Formula; Space group; System; Functional; Calculated band gap [eV]
(100)-oriented HfZrGe2 surface; Pmmn; film 6.0 angstroms in thickness; optB88-vdW; 0.00